Calculated properties

compound	system	theory	remark	result
bare m-HfO2(-111) surface	F atom (bonded to B, and to Hf of the surface; one of 2 alike) of intact adsorbed BF3, surface coverage 0.76 nm⁻²	PBEsol ΔSCF on r²SCAN+rVV10 geometries	not checked against measurements	F 1s binding energy shift relative to F bonded to B in gas-phase BF3 -3.41 eV
fluorinated wurtzite ZnO(10-10), with 11.9 F per nm²	F atom (in FXe; bonded to Xe) of reacted XeF2 (split into FXe (on O) and F (on Zn)), coverage 0.75 per nm²	r²SCAN ΔSCF on r²SCAN+rVV10 geometries	not checked against measurements; the surface is metastable, as it has a lower form; other products may be lower; less sure, as electrons probably drifted into a level that the hole pulls down	F 1s binding energy shift relative to F bonded to Xe in gas-phase XeF2 -1.42 eV; final-state contribution to the F 1s core-level shift relative to F bonded to Xe in gas-phase XeF2 -2.09 eV